## zinc-blende GaAs (#216), V_As defect, charge 0, spin 1/2, about Cs symmetry, nucleus: As with 4 Ga at 2.45 to 2.49 Å, 2.49 Å from the atom with the most spin
HSE06 results
remark: this charge is never the stable one
⁷⁵As NQCC: 22.7 MHz
EFG asymmetry parameter η: 0.28
net spin within the atom's Voronoi cell: 0.050 electrons
s-projected spin magnetization within the atom's PAW sphere: 0.005 electrons
p contribution to the site's PAW-sphere spin magnetisation: 0.019 electrons
d-projected spin magnetization within the atom's PAW sphere: 0.002 electrons